When Zr on Mo's site beside a vacancy of S in free-standing monolayer 2H-MoS2 is calculated with HSE (remark: a lower bound, as the guest's own compounds aren't counted; not checked against measurements), the formation enthalpy of the neutral defect, ΔHf(q = 0), Mo-rich, Zr chemical potential set by hcp Zr is 0.85 eV and the formation enthalpy of the neutral defect, ΔHf(q = 0), S-rich, Zr chemical potential set by hcp Zr is -0.61 eV.
When tantalum atom replacing molybdenum in a free-standing 2H-MoSe₂ monolayer is calculated with r2SCAN+rVV10 (remark: a lower bound, as the guest's own compounds aren't counted; not checked against measurements), the neutral defect formation energy (Mo-rich, Ta from bcc Ta) is -0.30 eV and the neutral defect formation energy (Se-rich, Ta from bcc Ta) is -2.34 eV.